PET-OMAD-S (machine-learned potential) run on InAlNSb [#156] finished: volume = 21.4 Å³/atom
r²SCAN run on Y₃PSb₂ [#69] finished: elastic Debye temperature = 315.2 K
GGA-PBEsol run on Ba₄SrAu₅ [#123], Cd-on-Au substitution (site 1 of 3), 20% Cd doping finished: density of states within about 0.4 eV of the Fermi level = 0.730 states/eV per atom
GGA-PBEsol run on Na₂CuCaYS₄ [#111] finished: hole mass (harmonic mean over directions) = 1.507 m_e